| Crystal | Space group | Functional | Result |
|---|---|---|---|
| Sn9C | No. 160 | DFT-LDA | density of electronic states g(E) within roughly 0.2 eV on either side of the Fermi level 0.228 states/eV per atom |
| Sc3Ru2Ga | No. 123 | HSE06 hybrid DFT | density of electronic states g(E) within roughly 0.2 eV on either side of the Fermi level 0.357 states/eV per atom |
| WFe2Ni | I4/mmm | r2SCAN+SOC | density of electronic states g(E) within roughly 0.2 eV on either side of the Fermi level 0.772 states/eV per atom; maximum atom-resolved spin moment 2.240 μB; maximum absolute local orbital moment 0.050 μB |
| TiNiCuAl | No. 187 | r2SCAN+SOC | density of electronic states g(E) within roughly 0.2 eV on either side of the Fermi level 0.596 states/eV per atom |